Simulation summary

Task: estimate the DD-PBE0 on HSE06 geometries result for a H–H defect pair (H$_{\mathrm{i}}$–H$_{\mathrm{i}}$) in 4H-silicon carbide (space group P6$_{3}$mc) (4H polytype, charge -1, spin 1/2, about C1 symmetry, nucleus: Si with 4 C at 1.88 to 1.89 Å, 3.95 Å from the atom with the most spin) (remark: this charge is never the stable one).
Answer: net spin on the atom (in its Voronoi cell) 0.017 electrons

Q: What does rev-vdW-DF2//r2SCAN+rVV10 give for the etch step (*Si)(*SiH)SiF2 + HF(g) + HF(g) → (*SiH)SiF3 + *SiH + HF(g) (HF breaking the Si-Si back bond, with a second HF as the proton's relay; once the site has reacted with 1 HF) on H-covered Si(110) with one adatom bound to each topmost Si (A$_{cell}$ = 1.25 nm²) (remark: not checked against measurements)?
A: The co-adsorption energy of both molecules before reaction (negative if bound) is -0.68 eV, the reaction energy (from the separated reactants to the separated products) is -1.81 eV, the reaction energy (from the separated reactants to the adsorbed products, before desorption) is -1.92 eV and the desorption energy of the gaseous product is 0.11 eV.

Q: What does PW6B95-D3(BJ)//ωB97X-D3(BJ) give for the product complex of the gas-phase ligand exchange Rh(acac)(cod) + AlH3 → RhH(cod) + AlH2(acac) (singlet; acac: acetylacetonate, cod: 1,5-cyclooctadiene) (remark: not checked against measurements)?
A: The enthalpy at 298 K relative to the separated reactants is -272.7 kJ/mol.

Q: What does HSE06-D3(BJ)//r2SCAN+rVV10 give for the reaction Si2H6(g) + Cl* → SiH3* + SiH3Cl(g) (exchange with a surface group; the two bonds swap partners) at a surface Ge atom next to Ge on Cl-covered Si(001)-2×1 (2.36 nm² cell) (remark: not checked against measurements)?
A: The activation barrier (from the adsorbed state) is 2.08 eV, the transition-state energy (relative to the separated reactants) is 1.79 eV and the reverse barrier (from the adsorbed products) is 2.47 eV.